Formula  Symmetry  Theory  Remark  Formation enthalpy [eV per atom]
In5GaN6  P2/m  HSE06  doubtful  0.26